DFT results

Calculations on an N vacancy with added H near the interface of SiO2 on the polar faces of GaN (1.3 Å into the GaN from interface 1, the Ga face, (0001), of GaN against SiO2) with HSE (remark: one site in one model; the defect moves or rebonds away from this site; includes a wider rearrangement of the stack; the passivant doesn't stay bonded at the defect; not checked against measurements) yield a binding energy (positive if bound) relative to a free H atom (charge -1 before and after) of 1.99 eV.

With HSE, we obtain for O on C's site with added H near the interface of nitrided SiO2 on the polar faces of 4H-SiC (interface 1 of nitrided SiO2 on Si-face 4H-SiC (0001), 6.8 Å into the 4H-SiC) (remark: one site in one model; not checked against measurements) a binding energy (positive if bound) relative to a free H atom (charge +2 before and after) of -0.66 eV.